Simulation summary

1. Sr3CrN3 (Cmcm): r2SCAN electron effective mass along the a axis 1.3 m_0, electron effective mass along c 1.4 m_0, effective mass of electrons along the crystallographic b axis 1.4 m_0
2. Gd1 O6 Y3 (C2): r2SCAN effective mass of electrons along the crystallographic b axis 0.62 m_0, conduction-band effective mass normal to that direction 0.63 m_0
3. Cs1 F6 K1 Si1 (P312): r2SCAN electron eff. mass (ab plane) 0.64 m_0, electron effective mass along c 0.62 m_0
4. C15H20ClNO3 (P-1): r²SCAN+rVV10 electron mass 8° off the [111] direction 3.9 m_0, electron effective mass at 20° from the a axis 15 m_0
5. Au1 Bi2 Cs3 Rb2 (R-3m): r²SCAN+rVV10 electron eff. mass (ab plane) 0.21 m_0, electron effective mass along c 0.16 m_0
6. Ag1 Cl6 Hf1 Li1 (P-31c): r2SCAN electron eff. mass (ab plane) 1.5 m_0, electron effective mass along c 1.0 m_0
7. Ga1 Mg2 N4 P1 (Pmn2_1): r2SCAN electron effective mass along the a axis 0.24 m_0, effective mass of electrons along the crystallographic b axis 0.38 m_0, electron effective mass along c 0.45 m_0
8. Dy3BiO7 (Cmcm): r2SCAN electron effective mass along the a axis 0.63 m_0, effective mass of electrons along the crystallographic b axis 0.67 m_0, electron effective mass along c 0.73 m_0